When ruthenium substituting for yttrium (RuY) in cubic YB6 (yttrium hexaboride) [#221] (1 out of 8) is calculated with DFT (LDA) (remark: doubtful: it includes the strain energy of another functional's geometry), the ΔE_sub is 5.20 eV. When rhombohedral Co3NiO8 [#166] is calculated with r²SCAN-L, the average DOS within approximately ±0.4 eV of the Fermi level is 0.646 states/eV per atom, the spin polarization around the Fermi energy is -62.80 % and the largest local spin magnetic moment μ_spin is 0.686 Bohr magnetons. When the orthorhombic ordered Cd0.6Zn0.4Se0.2Te0.8(010) surface [#44] (d_slab = 8.8 Å) is calculated with WC, the valence band maximum below the vacuum level is 5.16 eV. We ran r²SCAN+SOC on a neutral molybdenum-on-beryllium antisite (MoBe) (12-fold site) in tetragonal Be12Mo [#139] (molybdenum-rich, 52 atoms/cell) (remark: doubtful: it includes the strain energy of another functional's geometry) and found that its E_f is 3.57 eV. We ran DFT (r2SCAN) on the hexagonal HfCu2Al(10-10) surface [#194] (d_slab = 10.8 Å) and found that its average distance from each atom to its closest neighbor is 2.511 Å, its z_max − z_min of the slab's atomic positions is 9.381 Å and its minimum interatomic distance is 2.424 Å. We ran DFT-PBEsol on the hexagonal MgV4GaC2(11-20) surface [#187] (d_slab = 7.3 Å) and found that its average DOS within approximately ±0.2 eV of the Fermi level is 0.841 states/eV per atom. When trigonal ordered Cd0.25Hg0.5Zn0.25S [#156] is calculated with MACE-MPA-0 (machine-learned potential), the incompressibility is 51 GPa. We ran HSE12s on a neutral W vacancy (site 1 of 3) in W4Mo2C3 [Cm] (27-atom cell) and found that its average DOS within approximately ±0.4 eV of the Fermi level is 0.407 states/eV per atom. We ran DFT-PBEsol on the orthorhombic Au2Al(100) surface [#62] (d_slab = 10.2 Å) and found that its work function is 4.70 eV. When monoclinic ordered Zn0.5Hg0.5Se0.5Te0.5 [#5] is calculated with Stillinger-Weber (force field), the incompressibility is 56 GPa. When the trigonal Ru2RhAl3(10-10) surface [#164] (d_slab = 14.6 Å) is calculated with hybrid DFT (HSE06), the average DOS within approximately ±0.2 eV of the Fermi level is 0.310 states/eV per atom. We ran PBEsol+D3(BJ) on monoclinic Cs2SrGe2Se4 [#12] and found that its directional harmonic mean hole mass ⟨1/mh*⟩⁻¹ is 0.550 mₑ. We ran DFT (r2SCAN) on a film with its surfaces parallel to the (100) planes of BaCuSF (barium copper sulfur fluoride) (about 8 Å thick, with hydrogen in place of the outermost fluorine) and found that its E_vac − E_CBM is 1.76 eV. When orthorhombic ordered V2Hf0.5Ti0.5O5 [#38] is calculated with B1WC, the calculated largest energy gap near the Fermi level is 1.612 eV, the calculated ε(lowest unoccupied) − ε(highest occupied) is 1.612 eV and the largest local spin magnetic moment μ_spin is 1.839 Bohr magnetons. When Pd substituting for Ni (6-fold site) in La7Ni16 [Fmm2] (1 in 32) is calculated with hybrid DFT (HSE06), the ΔE_sub is -0.96 eV. We ran hybrid DFT (HSE06) on a neutral Pt interstitial in Pt5ZnAs [P4/mmm] (28-atom cell) and found that its average DOS within approximately ±0.4 eV of the Fermi level is 0.371 states/eV per atom.